DFT results

crystal  symmetry  case  functional  remark  result  measured
(100) orthorhombic TaTi surface  No. 65  6.5 Å film  DFT-PBEsol  -  mean distance to the nearest neighbour 2.727 Å; distance between the film's outermost nuclei 4.686 Å; shortest distance between two atoms 2.713 Å  -
(010) marcasite-type RuP2 surface  -  11.7 Å film  CHGNet 0.3.0 (machine-learned potential)  -  surface energy 0.5 J/m2  -
Ga6P5As  Cm  neutral Ga vacancy (site 6 of 6), 36-atom cell  DFT-PBEsol  doubtful  net spin moment of the cell 0.316 μB; largest spin moment on one atom 0.033 μB  -
rutile MgF2  P42/mnm  In substituting for Mg, 1 in 8  DFT-PBEsol  -  theoretical widest gap near the Fermi level 4.192 eV; theoretical gap between filled and empty levels 0.000 eV  undoped MgF2 (P42/mnm): band gap 12.0 eV